First-principles data

## Ga2Al3BAs6 (space group Cm), +2.4% biaxial strain in the (010) plane
PBEsol results
m_e*: 0.11 m_e